Simulation summary

Na4TlI5 [Immm], (010) surface, 13.2 Å film by r2SCAN -> surface energy 0.10 J/m2
PtPd3 [P-6m2], (11-20) slab, 5.5 Å film by r2SCAN+D3(BJ)+SOC (remark: doubtful: it includes the strain energy of another functional's geometry) -> surface energy 2.34 J/m2
Mn2AgAl3 [P4/mmm], (110) slab, 7.8 Å film by PBEsol -> surface energy 1.81 J/m2
Ra2AuO3 [Immm], (010) slab, 8.9 Å film by r2SCAN -> surface energy 0.41 J/m2
La5NiTe2 [Pbam], (010) slab, 6.3 Å film by r2SCAN -> surface energy 0.74 J/m2
WMo3Ru4 [P-6m2], (11-20) slab, 6.9 Å film by r2SCAN+SOC (remark: doubtful: it includes the strain energy of another functional's geometry) -> surface energy 2.87 J/m2
HfNb2MoC4 [C2/m], (010) slab, 4.7 Å film by BEEF-vdW (remark: doubtful: it includes the strain energy of another functional's geometry) -> surface energy 3.10 J/m2
CaFe2Si2 [I4/mmm], (101) slab, 10.8 Å film by HSE12s (remark: doubtful: it includes the strain energy of another functional's geometry) -> surface energy 1.54 J/m2
TiIrGe [Pnma], (010) slab, 5.9 Å film by r2SCAN+rVV10 (remark: doubtful: it includes the strain energy of another functional's geometry) -> surface energy 2.29 J/m2
La4RuAu [C2/c], (001) slab, 12.2 Å film by PBEsol -> surface energy 1.06 J/m2
Rb2TiBr4I2 [C2/m], (010) surface, 3.7 Å film by r2SCAN -> surface energy 0.10 J/m2
MgZnO2 [P4/nmm], (100) surface, 6.0 Å film by LDA (remark: doubtful: it includes the strain energy of another functional's geometry) -> surface energy 2.12 J/m2
Ru3Rh2CoAl6 [Immm], (001) slab, 18.8 Å film by r2SCAN+rVV10 -> surface energy 2.67 J/m2
AlSb [P42/mnm], (101) surface, 11.3 Å film by PBEsol -> surface energy 0.56 J/m2
Sc4FeCo3 [I4/mmm], (100) surface, 10.8 Å film by HISS (remark: doubtful: it includes the strain energy of another functional's geometry) -> surface energy -0.51 J/m2
Ga2Al [P4/mmm], (001) slab, 6.1 Å film by LDA -> surface energy 0.73 J/m2